rhombohedral ordered Ge0.5Si0.5C(11-20) slab [R3m, rhombohedral], t_film = 7.9 Å by DFT (PBEsol) -> mean nearest-neighbor separation 1.702 Å, slab thickness between the outermost nuclei 6.784 Å, shortest nearest-neighbor distance 1.348 Å
FeB-type TiSi [Pnma] by DFT (PBE) -> E_form -0.77 eV atom⁻¹; vs measured: formation enthalpy -39.2 kcal/mol (298 K)
rhombohedral Al4Ni3Ag [R-3m, rhombohedral] by DFT (PBE) -> K_0 130 GPa
monoclinic FeNiB2 [P21/m, monoclinic] by rev-vdW-DF2 -> average DOS within approximately ±0.2 eV of the Fermi level 0.378 states/eV per atom
LiPO2H2 [C2/m], sheet, 2 layers by PBE+D3(BJ) -> valence band maximum below the vacuum level 6.26 eV
monoclinic ordered Ge0.7Si0.3 [Cm, monoclinic], arsenic atom occupying a germanium lattice site (site 1 of 7), substituted fraction x = 1/21 by DFT (PBEsol) -> calculated ε(lowest unoccupied) − ε(highest occupied) 0.000 eV
cubic CoS2(001) slab [Pa-3, cubic], t_film = 8.1 Å by DFT (PBEsol) -> surface energy per unit area 0.55 J/m²
Fe2AsCl, tellurium atom occupying a chlorine lattice site in a sheet, 25% Te doping by WC (remark: doubtful) -> work function φ 5.11 eV
LiBO2 [I-42d], (110) surface, 4.5 Å film by DFT (PBE) -> mean nearest-neighbor separation 1.523 Å, slab thickness between the outermost nuclei 3.454 Å, shortest nearest-neighbor distance 1.325 Å
hexagonal ordered Mg0.5Zn0.5Se(10-10) slab [P63mc, hexagonal], t_film = 3.6 Å by DFT (PBE) -> electron affinity 3.50 eV
cubic Hf2RuNi [Fm-3m, cubic] by DFT (PBE) -> cell volume per atom 16.8 Å3/atom
monoclinic ordered W0.5Mo0.5Ge0.5Si1.5 [P21/m, monoclinic], neutral silicon vacancy (next to 2 Ge, 2 Mo, 3 Si and 3 W), 24 atoms per supercell by DFT (PBE) -> mean radial displacement of the defect's first coordination shell (positive outward) -0.032 Å, largest atomic shift in the host crystal 0.147 Å
rhombohedral ordered CdSe0.5Te0.5 [R3m, rhombohedral], neutral cadmium vacancy (next to 1 Se and 3 Te), vs. pure elements, 28 atoms/cell by DFT (PBEsol) -> defect formation enthalpy ΔH_f 2.33 eV
CrB-type ZrNi, manganese atom occupying a nickel lattice site, 12.5% Mn doping by DFT (PBEsol) -> unit-cell edge length a 3.246 Å, unit-cell parameter b 9.802 Å, lattice parameter c 4.048 Å, average nearest-neighbor distance at the 9-coordinate dopant site 2.652 Å, volume change per atom -0.375 %
tetragonal ordered W0.5Mo0.5O3 [P4cc, tetragonal], vanadium atom occupying a molybdenum lattice site, substituted fraction x = 1/4 by DFT (r2SCAN) (remark: doubtful: it includes the strain energy of another functional's geometry) -> substitution energy 1.05 eV
monoclinic ordered Sb2S0.5SeTe1.5 [Cm, monoclinic], two-dimensional structure, 2L by PBE+D3(BJ) -> cleavage energy E_cl 0.43 J/m²
In2ScGaO6 [R3], Hg substituting for In (site 2 of 2), 1 in 8 by HSE06+D3(BJ) -> calculated maximum bandgap in the neighbourhood of the Fermi energy 2.861 eV, calculated ε(lowest unoccupied) − ε(highest occupied) 0.000 eV, total spin magnetic moment of the cell 1 μB, maximum local spin moment 0.151 μB
monoclinic CoPd3Ge2Si2 [Pm, monoclinic] by SevenNet-0 (machine-learned potential) -> cell volume per atom 15.0 Å3/atom
monoclinic Pd2PtCo3O6(100) slab [C2/m, monoclinic], t_film = 14.7 Å by DFT (PBEsol) -> calculated energy gap 0.00 eV
tetragonal IrCoSi4 [P4/mmm, tetragonal] by DFT (PBE) -> average DOS within approximately ±0.2 eV of the Fermi level 0.352 states/eV per atom
hexagonal HfWN2 [P-6m2, hexagonal] by PET-OMAD-S (machine-learned potential) -> E_form -0.93 eV atom⁻¹
tetragonal SrSnP [P4/nmm, tetragonal] by PET-MAD-S 1.6 (machine-learned potential) -> E_form -0.88 eV atom⁻¹
CuInTe2 [I-42d], (110) surface, 4.4 Å film by DFT (PBEsol) -> mean nearest-neighbor separation 2.579 Å, slab thickness between the outermost nuclei 2.819 Å, shortest nearest-neighbor distance 2.505 Å
CsCl, slab cut parallel to the (110) plane, around 14 angstroms thick, outermost chlorine swapped out for bromine by DFT (PBEsol) -> electron affinity 1.16 eV
rhombohedral Mn3CuC [R-3m, rhombohedral] by DFT (PBEsol) -> spin polarization around the Fermi energy -6.88 %, maximum local spin moment 1.984 μB
monoclinic Al2HfMoO8 [Cm, monoclinic] by SCAN (remark: doubtful: it includes the strain energy of another functional's geometry) -> E_form -3.03 eV atom⁻¹
NaLiAl2Se4 [C2221], (010) surface, 9.6 Å film by DFT (PBEsol) -> electron affinity 3.47 eV
hexagonal SrAlGe(11-20) slab [P-6m2, hexagonal], t_film = 10.8 Å by PET-MAD-S 1.6 (machine-learned potential) -> surface energy per unit area 0.88 J/m²
CsRbI2 [R-3m] by MACE-MPA-0 (machine-learned potential) -> Voigt–Reuss–Hill shear modulus 5.03 GPa, Hill Young's modulus E_H 12.98 GPa, c11 17.06 GPa, c12 6.61 GPa, c13 7.82 GPa, c33 14.32 GPa
Si(110) slab, H-passivated thin film, t = 3.8 Å by DFT-LDA -> surface energy referenced to the bulk and molecular H2 0.103 J/m²
wurtzite InSb(10-10) slab [P63mc, hexagonal], t_film = 8.0 Å by hybrid DFT (HSE06) -> electron affinity 3.66 eV; vs measured: InSb (F-43m): electron affinity 4.59 eV (300 K)
TiV4Si3 [I4/mcm], (101) surface, 6.3 Å film by DFT (r2SCAN) -> work function φ 4.07 eV